Computed values

1. InCu<sub>2</sub>Hf in Fm-3m, (110) slab, 8.9 Å thick layer: BEEF-vdW N(E) within ~0.2 eV of E<sub>F</sub> 0.474 states/eV per atom